crystal & case & functional & remark & minimum segregation energy over all sites, relative to a substitutional site in bulk NiSi (negative if bound) [eV] \\
\hline
Cl replacing Ni at the (011) twin boundary in NiSi with the MnP structure & 0.66 nm² per solute atom & RPBE & not checked against measurements & -0.71 \\